Calculated properties

Rb3Sc3TiSe8 (R-3m, #166); r2SCAN+rVV10; electron density-of-states effective mass 2.0 m₀; 300 K effective density of conduction-band states NC 7.2e+19 cm⁻³; gap to the next-higher conduction band 0.02 eV; valence-band hole effective mass 0.53 m₀; m*_DOS,h 1.4 m₀; Nv at room temperature 4.3e+19 cm⁻³
Li3MoCl6 (P-31c); r2SCAN+U; electron density-of-states effective mass 7.4 m₀; 300 K effective density of conduction-band states NC 5e+20 cm⁻³; separation between the lowest conduction band and the next one of the same spin 0.00 eV; energy distance to the bottom of the conduction band of opposite spin 0.34 eV; valence-band hole effective mass 3.8 m₀; m*_DOS,h 8.4 m₀
AgBiCl4 (C2/c, #15); r2SCAN+rVV10; electron density-of-states effective mass 3.3 m₀; 300 K effective density of conduction-band states NC 1.5e+20 cm⁻³; gap to the next-higher conduction band 0.00 eV; valence-band hole effective mass 10 m₀; m*_DOS,h 13 m₀; Nv at room temperature 1.2e+21 cm⁻³
selenate jarosite RbFe3(SeO4)2(OH)6; r2SCAN+U; electron density-of-states effective mass 11 m₀; 300 K effective density of conduction-band states NC 9e+20 cm⁻³; separation between the lowest conduction band and the next one of the same spin 0.00 eV; energy distance to the bottom of the conduction band of opposite spin 0.14 eV; valence-band hole effective mass 1.5 m₀; m*_DOS,h 1.7 m₀